methylated amorphous SiO2 with 2.8 Si-CH3/nm² and 1.4 OH/nm² (model of SiOCH), reaction HCOOH → O2CH* + H* (by O-H scission, opening one of the surface's Si-O bonds), 1.45 nm² cell, gas at 10 Pa by transition-state theory on r2SCAN+rVV10 (remark: this method missed its lab check on sticking probabilities; one patch of a glass that a learned potential made; the slab may have a lower form; with estimated vibrations) => log10 of the prefactor of the reaction from the adsorbed state in s⁻¹ (250 °C) 11.4, log10 of the rate constant of the reaction from the adsorbed state in s⁻¹ (250 °C) -4.4
bare (100) face of TiN, reaction [C2H3O2]* + Mo(PhEt)2 → [C2H3O2]Mo(PhEt)* + PhEt (Mo(PhEt)2 = bis(ethylbenzene)molybdenum) at a full inhibitor layer of acetic acid (bound by AcOH → C2H3O2* + ½ H2; 5.6 per nm²), less one molecule per cell,, 1.78 nm² cell, gas at 10 Pa by transition-state theory on r2SCAN+rVV10 (remark: not checked against measurements; from a constrained structure, not a true saddle; with estimated vibrations) => log10 of the prefactor of the reaction from the adsorbed state in s⁻¹ (250 °C) 12.8, log10 of the rate constant of the reaction from the adsorbed state in s⁻¹ (250 °C) -19.3
bare (0001) face of ruthenium, reaction [C6H15O3Si]* + HfI4 → I* + [C6H15O3Si]HfI3* at a full inhibitor layer of trimethoxy(propyl)silane (bound by Si(nPr)(OMe)3 → SiC6H15O3* + ½ H2; 1.9 per nm²), 1.57 nm² cell, gas at 10 Pa by transition-state theory on r2SCAN+rVV10 (remark: not checked against measurements; from a constrained structure, not a true saddle; the top may be a constrained point on the way into the layer; with estimated vibrations) => log10 of the prefactor of the reaction from the adsorbed state in s⁻¹ (250 °C) 13.0, log10 of the rate constant of the reaction from the adsorbed state in s⁻¹ (250 °C) 11.9